rhombohedral Bi₂Se₃, substitutional gallium impurity at the bismuth site; r2SCAN+rVV10 with HSE06 band edges (remark: a further charge may be stable; this method missed its lab check); single stable charge state of the dopant 0.00 e
galena (PbS) [Fm3̄m], substitutional cobalt impurity at the lead site; HSE06 (remark: this method missed its lab check); single stable charge state of the dopant 0.00 e
2H-MoTe₂ [P6₃/mmc], palladium interstitial; DD-RSH-CAM (remark: a lower state may be missing; a further charge may be stable; this method missed its lab check); single stable charge state of the dopant 0.00 e
AlAs₈Ga₇ [F4̄3m], substitutional lanthanum impurity at the aluminum site, ordered alloy; DD-RSH-CAM (remark: a further charge may be stable); single stable charge state of the dopant 0.00 e
Al₃As₄In [P4̄3m], substitutional scandium impurity at the indium site, ordered alloy; r2SCAN with HSE06 band edges; single stable charge state of the dopant 0.00 e
wurtzite CdSe [P6₃mc], substitutional manganese impurity at the cadmium site; HSE06 (remark: this method missed its lab check); single stable charge state of the dopant 0.00 e
O₃PbZr [Pbam], lithium interstitial; r2SCAN with HSE06 band edges (remark: the carriers may be the host's own; a lower state may be missing; a further charge may be stable); single stable charge state of the dopant 1 e